Simulation summary

We ran Boltzmann equation in PET-MAD, on a structure that the potential relaxed and DFT didn't on Ca<sub>4</sub>HgO<sub>5</sub> [R-3m, #166] (temperature: 300) and found that its share of the lattice thermal conductivity that is tunnelling between modes at 300 K by the Boltzmann equation in a learned potential is 5 %, its share of the heat-carrying phonons' scattering that is by four-phonon collisions at 300 K by the Boltzmann equation in a learned potential is 7 % and its free path beyond which half of the heat is carried at 300 K by the Boltzmann equation in a learned potential is 17.6 nm. When MgNi3H [Pm-3m] is calculated with r2SCAN meta-GGA, the volume is 9.7 Å³/atom.